Calculated properties

rock-salt GaN (space group Fm-3m); HSE; calculated Eg: 1.9 eV [expt.: GaN (wurtzite, P63mc): band gap 3.44 eV (300 K)]
Ag3F2 (space group P6_3/mmc); HSE; calculated Eg: 0.0 eV
CsSnCl3 (space group Pnma); HSE; calculated Eg: 1.8 eV [expt.: CsSnCl3 (phase not stated): optical gap 2.88 eV (optical transmission)]
KTiTaO5 (space group Pnma); HSE; calculated Eg: 4.8 eV
LaSiBO5 stillwellite (space group P3_1); DD-RSH-CAM with spin-orbit coupling; calculated Eg: 9.2 eV
GdAgMg8Hg22Te32 (space group P-42m); HSE; calculated Eg: 0.9 eV
Zn2SbI (space group I-42d); HSE; calculated Eg: 2.1 eV
MgZnO2 (space group R-3m); DD-r2SCANH with spin-orbit coupling; calculated Eg: 6.0 eV [expt.: Mg0.5Zn0.5O (alloy): band gap 4.5 eV (film, metastable solid solution)]
GeSb3Te6 (space group R-3m); r2SCAN+rVV10; calculated Eg: 0.0 eV
rutile tin dioxide (space group P4_2/mnm); HSE; calculated Eg: 2.9 eV [expt.: band gap 3.6 eV (bulk)]
PbLu4Bi7Te18 (space group P-3m1); r2SCAN+rVV10; calculated Eg: 0.0 eV
VWMnFe3Al2 (space group R3m); HSE; calculated Eg: 0.8 eV